HSE06 on r²SCAN geometries run on amorphous InGaZnO4 of low density (5.24 g/cm³), O atom (bonded to 3 In; 3.49 Å from the defect) at interstitial H (charge -1; as H on metal; nearest metals Ga at 1.6 Å, Ga at 2.5 Å, In at 2.7 Å, Ga at 3.2 Å and Ga at 3.8 Å) (remark: such values missed their lab check; a learned potential made the glass; usually not the lowest form at this charge) finished: quadrupole coupling C_Q of ¹⁷O = 6.04 MHz